Relaxed structures from a DFT study of interstitial V at the Frank partial of interstitial type in Si (Fd-3m)

They can include metastable forms and reference structures, such as a clean host or a free molecule. Learned potentials proposed many of the starting structures, and made any amorphous part.

The defect in the dipole's cell (Si624V, charge +1, net moment 2 μB), relaxed in r2SCAN:
625
Lattice="20.0514 -20.3168 -0.0005 20.2121 20.3168 -0.0013 0 0 15.3992" pbc="T T T"
Si 25.361 -12.401 0.02
Si 18.651 -9.761 0.017
Si 14.134 -9.144 0.001
Si 20.899 -9.018 0.038
Si 14.142 -6.757 0.041
Si 25.569 6.8 0.03
Si 18.803 9.018 0.039
Si 25.586 9.193 -0.002
Si 21.051 9.769 0.017
Si 14.341 12.394 0.02
Si 25.374 -10.059 0.057
Si 27.659 -9.535 0.101
Si 27.655 -7.155 0.114
Si 20.918 -6.669 0.078
Si 29.926 -6.601 0.118
Si 23.196 -5.992 0.098
Si 16.376 -5.893 0.066
Si 29.951 -4.216 0.139
Si 23.226 -3.62 0.137
Si 16.385 -3.515 0.117
Si 11.802 -2.808 0.12
Si 18.663 -2.739 0.128
Si 21.042 2.747 0.129
Si 27.991 2.971 0.111
Si 23.321 3.53 0.118
Si 16.457 3.602 0.14
Si 23.338 5.912 0.066
Si 16.501 5.977 0.1
Si 9.781 6.555 0.131
Si 18.78 6.667 0.078
Si 12.047 7.135 0.118
Si 12.044 9.515 0.101
Si 14.327 10.05 0.058
Si 25.51 -2.932 0.158
Si 18.71 -0.367 0.192
Si 20.985 0.375 0.192
Si 14.17 2.892 0.167
Si 9.761 4.16 0.176
Si 25.447 -0.521 0.267
Si 14.177 0.472 0.28
Si 11.916 -0.294 0.426
Si 27.689 0.184 0.421
Si 8.299 -1.337 1.472
Si 31.317 1.361 1.457
Si 6.011 -1.135 1.597
Si 33.628 1.152 1.642
Si 35.834 -1.94 1.744
Si 33.718 -1.113 1.651
Si 5.952 1.125 1.655
Si 3.841 1.954 1.74
Si 37.806 1.98 1.738
Si 22.085 18.348 1.733
Si 19.741 -19.149 1.754
Si 17.564 -15.995 1.838
Si 6.387 -4.763 1.84
Si 8.505 -3.631 1.84
Si 31.205 3.7 1.8
Si 33.336 4.808 1.84
Si 22.131 16.007 1.835
Si 19.938 19.157 1.753
Si 24.12 -16.064 1.87
Si 19.759 -15.205 1.856
Si 26.445 -13.257 1.944
Si 13.096 -13.182 1.864
Si 19.757 -12.875 1.898
Si 15.28 -12.221 1.887
Si 21.992 -12.15 1.919
Si 15.281 -9.864 1.925
Si 10.821 -9.554 1.889
Si 17.509 -9.016 1.946
Si 10.861 -7.179 1.886
Si 33.332 -4.741 1.899
Si 35.623 -4.244 1.869
Si 6.365 4.735 1.899
Si 28.867 7.253 1.873
Si 22.2 9.031 1.944
Si 28.895 9.626 1.886
Si 24.427 9.892 1.922
Si 17.709 12.152 1.919
Si 24.435 12.249 1.885
Si 19.942 12.882 1.897
Si 13.256 13.249 1.945
Si 26.616 13.229 1.864
Si 19.937 15.214 1.854
Si 28.744 -10.449 2.03
Si 22.011 -9.816 1.961
Si 24.287 -9.196 1.985
Si 31.007 -7.511 2.039
Si 24.303 -6.835 2.02
Si 17.522 -6.655 1.988
Si 26.585 -6.228 2.045
Si 12.984 -6.022 1.97
Si 19.783 -5.886 2.007
Si 12.97 -3.588 2.035
Si 19.811 -3.522 2.049
Si 15.231 -2.734 2.05
Si 24.477 2.737 2.045
Si 19.889 3.528 2.049
Si 26.721 3.656 2.024
Si 19.922 5.891 2.006
Si 26.747 6.094 1.955
Si 13.114 6.202 2.047
Si 22.185 6.669 1.985
Si 15.393 6.823 2.021
Si 8.698 7.489 2.041
Si 15.415 9.186 1.985
Si 17.689 9.816 1.96
Si 10.96 10.429 2.03
Si 26.606 -3.824 2.079
Si 28.912 -3.281 2.104
Si 22.099 -2.798 2.068
Si 22.118 -0.419 2.127
Si 17.573 0.421 2.125
Si 17.6 2.797 2.068
Si 10.796 3.154 2.136
Si 13.075 3.797 2.083
Si 15.306 -0.34 2.177
Si 24.383 0.338 2.178
V 28.777 1.545 2.159
Si 10.879 0.718 2.426
Si 28.848 -0.944 2.615
Si 8.826 -0.068 3.334
Si 30.844 0.101 3.406
Si 5.034 -1.925 3.544
Si 32.534 -1.587 3.571
Si 2.878 -1.159 3.648
Si 36.797 1.171 3.649
Si 7.152 1.595 3.575
Si 34.64 1.949 3.569
Si 20.754 -18.344 3.683
Si 36.837 -1.142 3.667
Si 2.841 1.153 3.665
Si 18.924 18.353 3.681
Si 20.834 -16.003 3.776
Si 23.051 -15.266 3.798
Si 16.476 -15.224 3.77
Si 23.082 -12.953 3.842
Si 16.438 -12.902 3.81
Si 18.65 -12.1 3.827
Si 11.97 -10.203 3.817
Si 9.711 -6.532 3.803
Si 5.182 -4.214 3.756
Si 9.729 -4.143 3.788
Si 32.247 -3.879 3.819
Si 7.448 3.879 3.82
Si 29.992 4.246 3.764
Si 34.518 4.241 3.761
Si 30.02 6.625 3.791
Si 32.152 7.757 3.796
Si 25.588 9.187 3.849
Si 27.745 10.262 3.816
Si 21.054 12.11 3.825
Si 27.788 12.625 3.795
Si 23.266 12.921 3.806
Si 16.618 12.957 3.84
Si 23.227 15.242 3.765
Si 16.644 15.272 3.796
Si 18.86 16.01 3.774
Si 25.362 -12.399 3.87
Si 25.376 -10.057 3.909
Si 18.652 -9.76 3.869
Si 14.13 -9.149 3.854
Si 20.9 -9.017 3.889
Si 14.141 -6.761 3.892
Si 20.92 -6.668 3.929
Si 23.198 -5.988 3.949
Si 16.375 -5.895 3.917
Si 23.34 5.91 3.911
Si 16.501 5.977 3.949
Si 18.78 6.667 3.928
Si 25.574 6.791 3.886
Si 18.803 9.018 3.888
Si 21.051 9.769 3.866
Si 14.327 10.051 3.909
Si 14.34 12.394 3.872
Si 27.661 -9.532 3.952
Si 27.657 -7.151 3.969
Si 29.926 -6.587 3.984
Si 29.941 -4.196 4.038
Si 23.235 -3.616 3.989
Si 16.385 -3.516 3.968
Si 25.518 -2.917 4.018
Si 11.802 -2.808 3.97
Si 18.663 -2.739 3.979
Si 18.711 -0.368 4.043
Si 20.986 0.374 4.044
Si 21.043 2.746 3.976
Si 14.17 2.892 4.017
Si 27.909 2.979 3.987
Si 23.324 3.528 3.962
Si 16.457 3.602 3.99
Si 9.761 4.16 4.027
Si 9.782 6.556 3.981
Si 12.046 7.135 3.969
Si 12.044 9.516 3.952
Si 25.503 -0.507 4.122
Si 14.177 0.472 4.13
Si 11.915 -0.294 4.276
Si 27.774 0.171 4.306
Si 8.299 -1.336 5.322
Si 6.011 -1.135 5.447
Si 31.405 1.368 5.374
Si 33.723 -1.111 5.512
Si 5.951 1.126 5.505
Si 33.688 1.152 5.48
Si 19.74 -19.148 5.602
Si 35.835 -1.948 5.589
Si 3.84 1.954 5.59
Si 37.804 1.981 5.587
Si 22.084 18.349 5.582
Si 19.936 19.158 5.601
Si 24.12 -16.064 5.72
Si 17.565 -15.994 5.689
Si 19.76 -15.204 5.706
Si 13.091 -13.195 5.72
Si 19.759 -12.873 5.748
Si 15.274 -12.225 5.739
Si 10.816 -9.563 5.741
Si 10.859 -7.185 5.737
Si 6.387 -4.762 5.69
Si 35.626 -4.249 5.719
Si 8.505 -3.63 5.69
Si 31.184 3.667 5.68
Si 6.365 4.736 5.748
Si 33.308 4.795 5.688
Si 28.852 7.223 5.735
Si 28.894 9.604 5.737
Si 24.435 12.248 5.734
Si 19.942 12.882 5.746
Si 26.615 13.23 5.715
Si 19.937 15.213 5.703
Si 22.13 16.007 5.684
Si 26.446 -13.257 5.794
Si 21.994 -12.148 5.77
Si 15.279 -9.868 5.776
Si 22.014 -9.813 5.811
Si 24.29 -9.19 5.836
Si 17.508 -9.017 5.797
Si 17.522 -6.656 5.838
Si 12.982 -6.026 5.821
Si 33.332 -4.734 5.75
Si 26.731 6.057 5.816
Si 22.187 6.666 5.834
Si 22.201 9.029 5.793
Si 15.415 9.186 5.835
Si 17.689 9.817 5.81
Si 24.428 9.89 5.772
Si 17.709 12.152 5.768
Si 13.255 13.255 5.795
Si 28.745 -10.449 5.881
Si 31.007 -7.51 5.895
Si 24.31 -6.827 5.871
Si 26.591 -6.212 5.896
Si 19.784 -5.885 5.857
Si 26.625 -3.805 5.934
Si 12.969 -3.591 5.885
Si 19.814 -3.522 5.899
Si 22.102 -2.796 5.917
Si 15.23 -2.735 5.9
Si 24.468 2.733 5.894
Si 17.601 2.796 5.917
Si 19.891 3.527 5.898
Si 26.72 3.612 5.925
Si 13.075 3.797 5.933
Si 19.924 5.891 5.855
Si 13.114 6.202 5.897
Si 15.394 6.823 5.871
Si 8.699 7.49 5.891
Si 10.961 10.43 5.882
Si 28.904 -3.168 5.992
Si 22.128 -0.419 5.973
Si 15.306 -0.341 6.027
Si 24.398 0.337 6.023
Si 17.573 0.42 5.974
Si 10.796 3.154 5.986
Si 28.83 -0.738 6.311
Si 10.878 0.718 6.276
Si 8.824 -0.066 7.185
Si 30.865 0.079 7.22
Si 5.032 -1.924 7.393
Si 32.536 -1.589 7.438
Si 7.149 1.596 7.426
Si 34.658 1.945 7.423
Si 20.752 -18.344 7.533
Si 2.877 -1.159 7.497
Si 36.835 -1.144 7.515
Si 2.839 1.154 7.514
Si 36.809 1.17 7.507
Si 18.923 18.352 7.529
Si 20.835 -16.003 7.626
Si 23.051 -15.266 7.648
Si 16.469 -15.224 7.617
Si 5.181 -4.212 7.604
Si 9.729 -4.144 7.637
Si 29.97 4.178 7.634
Si 34.511 4.236 7.604
Si 32.13 7.73 7.646
Si 27.788 12.621 7.643
Si 23.227 15.242 7.614
Si 16.646 15.27 7.647
Si 18.861 16.01 7.624
Si 23.083 -12.953 7.691
Si 16.439 -12.903 7.659
Si 25.362 -12.398 7.72
Si 18.651 -12.098 7.677
Si 11.961 -10.223 7.667
Si 18.654 -9.758 7.718
Si 14.122 -9.159 7.703
Si 20.903 -9.012 7.739
Si 14.138 -6.768 7.742
Si 9.71 -6.533 7.652
Si 32.248 -3.877 7.672
Si 7.448 3.879 7.67
Si 29.997 6.569 7.652
Si 25.57 6.79 7.74
Si 18.804 9.018 7.737
Si 25.587 9.184 7.699
Si 21.052 9.768 7.715
Si 27.745 10.257 7.663
Si 21.055 12.109 7.674
Si 14.34 12.396 7.72
Si 23.265 12.92 7.655
Si 16.618 12.956 7.69
Si 25.377 -10.056 7.758
Si 27.661 -9.529 7.802
Si 27.658 -7.147 7.818
Si 20.925 -6.662 7.778
Si 29.923 -6.572 7.832
Si 23.205 -5.976 7.799
Si 16.372 -5.898 7.767
Si 23.245 -3.601 7.839
Si 16.384 -3.518 7.817
Si 11.801 -2.809 7.82
Si 18.662 -2.74 7.828
Si 21.043 2.746 7.827
Si 27.915 2.815 7.837
Si 23.323 3.527 7.818
Si 16.458 3.602 7.839
Si 23.337 5.909 7.763
Si 16.502 5.977 7.798
Si 9.782 6.555 7.831
Si 18.781 6.667 7.777
Si 12.047 7.135 7.819
Si 12.044 9.515 7.802
Si 14.327 10.052 7.758
Si 29.939 -4.176 7.878
Si 25.532 -2.894 7.867
Si 18.713 -0.369 7.89
Si 20.99 0.373 7.89
Si 14.171 2.891 7.867
Si 9.761 4.16 7.876
Si 25.524 -0.472 7.981
Si 14.176 0.471 7.979
Si 11.915 -0.295 8.125
Si 27.784 0.294 8.146
Si 8.297 -1.336 9.171
Si 31.385 1.356 9.201
Si 6.009 -1.135 9.297
Si 33.672 1.148 9.32
Si 35.845 -1.948 9.444
Si 33.737 -1.114 9.365
Si 5.947 1.126 9.356
Si 3.835 1.953 9.443
Si 37.811 1.98 9.443
Si 22.083 18.348 9.431
Si 19.744 -19.149 9.456
Si 17.564 -15.995 9.535
Si 6.386 -4.761 9.538
Si 8.504 -3.63 9.538
Si 31.197 3.657 9.533
Si 33.313 4.791 9.539
Si 22.131 16.007 9.533
Si 19.935 19.157 9.45
Si 24.12 -16.065 9.57
Si 19.759 -15.204 9.554
Si 26.446 -13.257 9.644
Si 13.089 -13.2 9.566
Si 19.761 -12.873 9.597
Si 15.272 -12.226 9.587
Si 21.995 -12.147 9.619
Si 15.279 -9.87 9.624
Si 10.813 -9.565 9.589
Si 17.507 -9.017 9.646
Si 10.859 -7.187 9.586
Si 33.334 -4.736 9.598
Si 35.627 -4.249 9.569
Si 6.364 4.735 9.598
Si 28.845 7.222 9.584
Si 22.2 9.029 9.644
Si 28.892 9.601 9.587
Si 24.426 9.891 9.62
Si 17.71 12.151 9.618
Si 24.434 12.249 9.583
Si 19.943 12.881 9.595
Si 26.614 13.231 9.561
Si 13.256 13.254 9.645
Si 19.938 15.213 9.553
Si 28.745 -10.449 9.729
Si 22.015 -9.813 9.66
Si 24.29 -9.188 9.684
Si 31.007 -7.507 9.738
Si 24.31 -6.825 9.72
Si 17.522 -6.656 9.687
Si 26.591 -6.211 9.745
Si 12.981 -6.027 9.669
Si 19.784 -5.884 9.706
Si 12.969 -3.592 9.734
Si 19.814 -3.521 9.748
Si 15.23 -2.736 9.749
Si 19.893 3.527 9.749
Si 26.735 3.608 9.742
Si 19.923 5.891 9.705
Si 26.728 6.049 9.668
Si 13.115 6.2 9.746
Si 22.186 6.666 9.685
Si 15.394 6.823 9.72
Si 8.698 7.489 9.741
Si 15.416 9.186 9.684
Si 17.69 9.815 9.659
Si 10.96 10.432 9.729
Si 26.626 -3.803 9.78
Si 28.903 -3.161 9.836
Si 22.102 -2.792 9.766
Si 22.126 -0.416 9.823
Si 17.572 0.42 9.822
Si 24.477 2.743 9.751
Si 17.603 2.796 9.767
Si 10.796 3.153 9.835
Si 13.075 3.795 9.782
Si 15.306 -0.341 9.875
Si 24.392 0.347 9.874
Si 28.814 -0.722 10.148
Si 10.878 0.717 10.125
Si 8.825 -0.067 11.034
Si 30.858 0.079 11.059
Si 5.031 -1.924 11.243
Si 32.532 -1.587 11.282
Si 2.875 -1.159 11.348
Si 7.151 1.595 11.274
Si 34.645 1.942 11.267
Si 20.747 -18.345 11.39
Si 36.842 -1.144 11.368
Si 2.835 1.153 11.369
Si 36.8 1.17 11.356
Si 18.928 18.352 11.382
Si 20.832 -16.003 11.475
Si 23.05 -15.267 11.497
Si 16.475 -15.225 11.465
Si 23.082 -12.954 11.541
Si 16.441 -12.903 11.505
Si 18.652 -12.099 11.524
Si 11.962 -10.221 11.514
Si 9.71 -6.531 11.499
Si 5.181 -4.213 11.454
Si 9.728 -4.142 11.486
Si 32.25 -3.877 11.52
Si 7.448 3.878 11.52
Si 29.972 4.179 11.477
Si 34.52 4.235 11.452
Si 29.998 6.571 11.496
Si 32.131 7.732 11.491
Si 25.585 9.188 11.548
Si 27.741 10.266 11.507
Si 21.054 12.11 11.524
Si 27.786 12.627 11.49
Si 23.265 12.921 11.505
Si 16.62 12.954 11.54
Si 23.227 15.243 11.465
Si 16.648 15.268 11.496
Si 18.862 16.009 11.474
Si 25.361 -12.399 11.569
Si 25.376 -10.057 11.606
Si 18.654 -9.758 11.566
Si 27.661 -9.531 11.65
Si 14.123 -9.158 11.551
Si 20.903 -9.013 11.587
Si 14.138 -6.767 11.591
Si 20.924 -6.663 11.627
Si 23.203 -5.978 11.647
Si 16.372 -5.898 11.615
Si 23.337 5.911 11.616
Si 16.502 5.977 11.649
Si 18.781 6.667 11.627
Si 25.568 6.795 11.586
Si 18.803 9.018 11.588
Si 12.045 9.512 11.648
Si 21.051 9.769 11.566
Si 14.328 10.049 11.607
Si 14.342 12.393 11.568
Si 27.657 -7.15 11.664
Si 29.922 -6.575 11.676
Si 29.941 -4.179 11.716
Si 23.242 -3.603 11.687
Si 16.383 -3.518 11.666
Si 25.528 -2.898 11.712
Si 11.801 -2.808 11.669
Si 18.661 -2.74 11.676
Si 18.709 -0.368 11.739
Si 20.982 0.375 11.737
Si 21.046 2.748 11.68
Si 27.911 2.821 11.676
Si 14.17 2.892 11.716
Si 23.328 3.529 11.672
Si 16.457 3.602 11.689
Si 9.761 4.159 11.726
Si 9.782 6.555 11.68
Si 12.047 7.132 11.667
Si 25.515 -0.476 11.827
Si 14.177 0.472 11.828
Si 11.916 -0.294 11.975
Si 27.769 0.294 11.995
Si 8.298 -1.336 13.02
Si 31.37 1.36 13.046
Si 6.01 -1.135 13.146
Si 33.733 -1.114 13.209
Si 5.952 1.125 13.205
Si 33.659 1.149 13.168
Si 19.729 -19.149 13.312
Si 35.842 -1.948 13.292
Si 3.841 1.953 13.291
Si 37.789 1.979 13.299
Si 22.084 18.349 13.284
Si 19.936 19.157 13.303
Si 24.119 -16.065 13.419
Si 17.564 -15.996 13.386
Si 19.759 -15.206 13.404
Si 13.097 -13.192 13.409
Si 19.758 -12.875 13.446
Si 15.278 -12.223 13.433
Si 10.815 -9.558 13.436
Si 10.859 -7.182 13.433
Si 6.386 -4.761 13.388
Si 33.338 -4.742 13.442
Si 35.629 -4.25 13.417
Si 8.505 -3.63 13.388
Si 31.204 3.672 13.374
Si 6.364 4.735 13.448
Si 33.321 4.798 13.383
Si 28.846 7.242 13.421
Si 28.889 9.616 13.429
Si 24.434 12.251 13.434
Si 19.943 12.882 13.446
Si 26.615 13.231 13.411
Si 19.937 15.213 13.404
Si 22.13 16.007 13.385
Si 26.445 -13.258 13.493
Si 21.992 -12.15 13.468
Si 15.281 -9.866 13.472
Si 22.012 -9.815 13.509
Si 24.288 -9.193 13.533
Si 17.509 -9.016 13.494
Si 17.521 -6.656 13.536
Si 12.982 -6.024 13.518
Si 26.731 6.062 13.513
Si 22.185 6.668 13.536
Si 22.2 9.031 13.494
Si 15.415 9.186 13.534
Si 17.69 9.816 13.51
Si 24.426 9.894 13.469
Si 17.709 12.152 13.469
Si 13.257 13.249 13.492
Si 28.744 -10.45 13.578
Si 31.009 -7.517 13.578
Si 24.306 -6.831 13.568
Si 26.587 -6.221 13.592
Si 19.783 -5.886 13.555
Si 26.619 -3.816 13.624
Si 12.969 -3.59 13.583
Si 19.811 -3.522 13.597
Si 22.097 -2.796 13.614
Si 15.23 -2.735 13.599
Si 24.482 2.74 13.608
Si 17.601 2.797 13.617
Si 19.89 3.528 13.599
Si 26.743 3.621 13.583
Si 13.075 3.796 13.632
Si 19.923 5.891 13.556
Si 13.114 6.202 13.596
Si 15.394 6.823 13.57
Si 8.698 7.488 13.59
Si 10.962 10.425 13.575
Si 28.901 -3.189 13.672
Si 22.112 -0.418 13.669
Si 15.306 -0.34 13.726
Si 24.373 0.341 13.712
Si 17.573 0.421 13.673
Si 10.796 3.153 13.685
Si 28.805 -0.76 13.996
Si 10.879 0.717 13.975
Si 8.826 -0.068 14.883
Si 30.847 0.045 14.884
Si 5.034 -1.925 15.094
Si 32.53 -1.603 15.123
Si 7.152 1.595 15.124
Si 34.61 1.943 15.127
Si 20.754 -18.345 15.233
Si 2.878 -1.159 15.198
Si 36.836 -1.143 15.218
Si 2.841 1.153 15.215
Si 36.775 1.169 15.217
Si 18.924 18.354 15.233
Si 20.833 -16.003 15.325
Si 23.05 -15.267 15.347
Si 16.475 -15.225 15.316
Si 9.711 -6.531 15.35
Si 5.182 -4.214 15.305
Si 9.729 -4.142 15.336
Si 34.517 4.238 15.3
Si 30.016 4.302 15.304
Si 30.036 6.658 15.331
Si 32.163 7.773 15.336
Si 27.787 12.627 15.341
Si 23.227 15.242 15.315
Si 16.645 15.272 15.348
Si 18.86 16.011 15.325
Si 23.081 -12.954 15.391
Si 16.437 -12.903 15.356
Si 18.65 -12.101 15.375
Si 11.975 -10.192 15.362
Si 32.257 -3.892 15.366
Si 7.448 3.879 15.369
Si 27.744 10.265 15.358
Si 21.054 12.11 15.375
Si 23.266 12.921 15.356
Si 16.618 12.957 15.391
